First-principles data

With DFT (r2SCAN), we obtain for the Al_Mo–Al_Mo defect pair in molybdenum (Im-3m, No. 229) (periodic simulation cell of 108 sites) an Al–Al distance in the lowest-energy configuration found of 5.23 Å.

Calculations on gaseous [AlMe2(OiPr)]2 (name: isopropoxodimethylaluminium dimer) with ωB97X-D3(BJ) yield an Al–Al distance of 2.800 Å, a distance between the closest pair of aluminum and carbon atoms of 1.957 Å and a distance between the closest pair of aluminum and oxygen atoms of 1.854 Å.